{"formula": "Σ9 (114)[1-10] symmetric tilt grain boundary in bcc W", "case": "pulled along its normal at 0 K with the lateral lattice held, 34-site bicrystal 4.5 Å across at its narrowest with boundaries 13 Å apart, 450 eV cutoff, strain counted from the clean bicrystal's length", "xc": "r2SCAN meta-GGA", "distance between the W-W neighbours that the load stretches most (at the highest stress) [Å]": 4.12, "radius of the largest void, to the nearest nucleus (at the highest stress) [Å]": 2.5, "largest lateral slip between neighbouring atoms (at the highest stress) [Å]": 0.4}